r²SCAN+rVV10 and HSE06 predicts that triclinic NbP2Se6 (space group P1) (remark: signs depend on the cell's orientation) has a piezoelectric tensor component e31 of 0.02 C/m2, a piezoelectric tensor component e32 of 0.02 C/m2, a piezoelectric tensor component e33 of 0.00 C/m2, a piezoelectric tensor component e34 of 0.02 C/m2, a piezoelectric tensor component e35 of 0.00 C/m2 and a piezoelectric tensor component e36 of -0.06 C/m2. r²SCAN+rVV10 and r²SCAN gives orthorhombic BaS4SnZn (space group Fdd2) (remark: signs depend on the cell's orientation) a piezoelectric tensor component e15 of -0.03 C/m2, a piezoelectric tensor component e24 of -0.01 C/m2, a piezoelectric tensor component e31 of 0.06 C/m2, a piezoelectric tensor component e32 of -0.01 C/m2 and a piezoelectric tensor component e33 of -0.03 C/m2. r2SCAN gives hexagonal BNd3O9W (space group P63) (remark: signs depend on the cell's orientation) a piezoelectric tensor component e14 of -0.17 C/m2, a piezoelectric tensor component e15 of 0.49 C/m2, a piezoelectric tensor component e31 of 0.48 C/m2 and a piezoelectric tensor component e33 of 0.63 C/m2.